Computed values

crystal & space group & case & functional & remark & result \\
\hline
amorphous SiO2 with 4.1 OH per nm² & - & reaction [C4H7O2]* + MoCl5 → Cl* + [C4H7O2]MoCl4 at a full inhibitor layer of butanoic acid (bound by nPrCOOH + OH* → C4H7O2* + H2O; 3.4 per nm²), 1.45 nm² cell, gas at 10 Pa & transition-state theory on rev-vdW-DF2//r²SCAN+rVV10 & not checked against measurements; an unconfirmed saddle; one patch of a glass that a learned potential made; the slab has a lower form; with estimated vibrations & activation energy of the reaction from the adsorbed state, from the local Arrhenius slope at 400 °C 1.94 eV; log10 of the surface reaction rate constant relative to the adsorbed state, k in s⁻¹, T = 400 °C -1.3; log10(k_−1/s⁻¹) for the reverse step at 400 °C 0.4; log10 γ (γ = reaction probability per collision) at 400 °C -11.1 \\
gaseous NiOCl & - & name: chlorooxonickel & ωB97M-V//ωB97X-D3(BJ) & the doublet is spin-contaminated, so the true gap may differ much & relative electronic energy of the doublet state (quartet = 0) 0.27 eV \\
β-Si3N4(0001) with 6.0 NH2 and 6.0 NH per nm² & - & etch step (*N)2(*NH)SiCl + HF(g) + H2O(g) → (*N)2(*NH)SiF + HCl(g) + H2O(g) (HF replacing Cl, with H2O as the proton's relay), 1.50 nm² cell & r²SCAN+rVV10 & - & ZPE(TS) − ZPE(adsorbed reactant) -0.04 eV; zero-point energy correction to the TS energy with respect to the isolated reactants 0.13 eV; zero-point energy correction to the co-adsorption energy of the two reactant molecules 0.18 eV; zero-point energy correction to the reaction energy from separated reactants to separated products -0.03 eV \\
Ni2Si thermal ALD (Ni(PF3)4 → Si2Cl6 → H2) on Ni-terminated delta-Ni2Si(100) (b < a < c) & - & doses: 10 Pa for 2 s then 100 Pa for 10 s then 100 Pa for 10 s, with 5 s purges & a mean-field microkinetic model on optB88-vdW//rev-vdW-DF2 (worse than guessing on published processes) & this model missed its lab check; growth from the precursor alone may be false; self-limited growth; growth that counts as self-limited may still rise with the dose & net Ni deposition per ALD cycle at 400 °C 1.0 atoms/nm²; net Si deposition per ALD cycle at 400 °C 0.52 atoms/nm² \\
Ta(HCl)(NH2)Cl3 adsorbed on N-terminated ε-TaN(10-11) & - & - & rev-vdW-DF2 & - & minimum bond length from adsorbed-species tantalum to surface nitrogen 2.17 Å; shortest bond from adsorbate Ta to surface Ta 2.88 Å; minimum bond length from adsorbed-species chlorine to surface tantalum 2.46 Å; minimum bond length from adsorbed-species nitrogen to surface tantalum 2.19 Å; r_max(Ta–Cl), adsorbate-internal bonds 2.94 Å; Cl-H bond length of the adsorbed species 1.34 Å \\
MoS2 (monolayer) & - & one impact of a neutral 15 eV Ar atom, incident perpendicular to a 0 K slab, targeted 0.1 Å from the middle of the widest opening between the top atoms, undeflected path passing 1.73 Å from one top S atom and 1.87 Å from another, depths positive below and negative above the uppermost host atom & r²SCAN molecular dynamics & one trajectory, not a mean & depth z of the projectile 78.1 fs into the simulation -0.82 Å; depth z of the projectile 93.9 fs into the simulation -1.50 Å; depth z of the projectile 106.7 fs into the simulation -2.15 Å; depth z of the projectile 119.1 fs into the simulation -2.80 Å \\
β-Ga2O3 & C2/m & H-S pair (H_i–S_O), charge +1, on the O site with 3 Ga at 1.84 to 1.94 Å, atom: S with 3 Ga at 2.19 to 2.30 Å and 1 O at 2.83 Å, part of the defect & r²SCAN ΔSCF & such values missed their lab check, which had only other elements & S 2p core-level shift with respect to S_O in the 0 charge state 0.43 eV; initial-state component of the S 2p XPS chemical shift, referenced to sulfur substituting for oxygen in the 0 charge state 0.42 eV; core-hole screening contribution to the S 2p binding-energy shift with respect to substitutional S_O with charge 0 0.01 eV \\
O-vacancy defect near the interface of an amorphous Al2O3 film on amorphous In3GaZn2O8 & - & layer: amorphous In3GaZn2O8, distance from interface 2: 2.8 Å, bonded atoms: 1 Ga + 1 In + 1 Zn, Fermi level: VBM of a-In3GaZn2O8, reference: O2 molecules & HSE06 & one site in one model; includes a wider rearrangement of the stack; not checked against measurements & formation energy for a defect charge of 0 3.29 eV \\
amorphous Ga-Zn oxide (Ga:Zn = 1:1) & - & Ga atom (bonded to 4 O; 3.78 Å from the defect) at an O vacancy (charge +2; the missing O was bonded to 2 Ga and 1 Zn; nearest metals Zn at 2.7 Å, Ga at 2.7 Å, Ga at 3.1 Å, Zn at 3.7 Å and Ga at 3.8 Å) & HSE06 on r²SCAN geometries & such values missed their lab check; a learned potential made the glass & ⁷¹Ga QCC (C_Q) -14.0 MHz \\
gaseous PCl2(NHtBu) & - & name: (tert-butylamino)dichlorophosphine & binary-encounter-Bethe (BEB) theory on Hartree-Fock orbitals with an ωB97M-V threshold & not checked against measurements & maximum total ionisation cross section by electron impact 21.3 Å²; E(σ_max) for electron-impact ionization 74 eV \\
monoclinic ordered In0.125Al0.875N & Cm & Zr substitutional on In (Zr_In), alloy with an ordered atomic arrangement & r2SCAN & - & Bader charge on Zr for defect charge state q = +1 2.30 e \\
gas-phase reaction WEt6 + NH3 → WEt5(NH2) + C2H6 & - & - & r²SCAN-D4//PBE0-D3(BJ) & not checked against measurements; the barrier from the reactants' complex may be much higher & ΔH^‡ at 298 K for one step, referenced to isolated reactants 59.0 kJ mol⁻¹ \\
gaseous VCl3I & - & name: trichloroiodovanadium & CCSD(T)//ωB97X-D3(BJ) & not checked against measurements; a large triples correction; probably a little low, as the bonds to iodine come out too short & electron affinity (vertical) 3.39 eV; anion VDE 4.10 eV \\
fluorine-on-oxygen substitutional defect in amorphous indium-gallium-zinc oxide (In:Ga:Zn molar ratio of 3:1:2) & - & charge -1, as a fluoride ion, with two electrons trapped near it, with F bonded to Zn at 1.96 Å, Zn at 2.07 Å, Ga at 2.10 Å & r2SCAN & a learned potential made the glass; in a larger cell the conduction band may take its electrons & highest harmonic LVM wavenumber of the defect in a rigid host 381 1/cm; Bader partial charge on that fluorine -0.80 e \\
clean W(110) surface & - & C atom (in CH3S; bonded to 3 H and S) of reacted MeSH (split into CH3S (on W) and H (on W)), at a coverage of 0.88/nm² & r²SCAN on r²SCAN+rVV10 geometries & other products may be lower & ground-state Bader charge of C -0.16 e; Bader charge of C with the core hole (hole charge included) -1.09 e; Bader electrons gained by the adsorbate upon core-hole creation (overestimates the charge transfer) 0.74 \\
bare (100) face of TiN & - & reaction Ru(dmbd)(CO)3 → Ru(CO)3* + dmbd* (Ru(dmbd)(CO)3 = tricarbonyl(2,3-dimethylbutadiene)ruthenium) at a full inhibitor layer of aniline (bound by aniline → C6H6N* + ½ H2; 4.5 per nm²), cell footprint 1.78 nm² & r²SCAN+rVV10 & not checked against measurements; from a constrained structure, not a true saddle; the inhibitors move aside, over an unknown barrier & TS energy relative to separated reactants 5.49 eV; increase in TS energy caused by the inhibitor, relative to the uninhibited surface, each at its best site 6.55 eV \\